Computed values

compound	symmetry	case	method	ionization potential [eV]	lab value
(112̄0)-oriented delafossite AlAuO₂ surface	R3̄m	7.2 Å thin film	PBE	4.52	-
(110)-oriented Ge₂Sb₂Te₅ surface	P1̄	10.1 Å thin film	LAK	4.55	-
(010)-oriented orthorhombic Ag₂SO₄ surface	Fddd	5.7 Å thin film	PBEsol	6.31	-
(100)-oriented GeSiO₄ surface	Pmn2₁	4.2 Å thin film	revPBE+D3(BJ)	7.14	-
GaAl2P2As	Imm2	(010) surface, 5.9 Å film	PBEsol	5.30	-
TlF-I	-	two-dimensional structure, 2-layer	PBE	5.42	-
MoSeTe	P3̄m1	two-dimensional structure, 2-layer	HSE06@PBE	4.25	-
(110)-oriented SnZrS₄ surface	Imma	10.2 Å thin film	LDA	6.35	-
(100)-oriented GaIn₂As₃ surface	I4̄m2	4.2 Å thin film	PBEsol+D3	5.03	-
(010)-oriented cotunnite-type CaF₂ surface	-	7.1 Å thin film	HSEsol	9.53	CaF2 (Fm-3m): ionisation energy = 11.96 eV (printed as work function, Fermi energy plus half the gap)
As₂Se₃	R3̄m	two-dimensional structure, 1-layer	PBE+D3(BJ)	5.28	-
ScInAlN3	Imm2	(010) surface, 8.9 Å film	LAK	4.49	-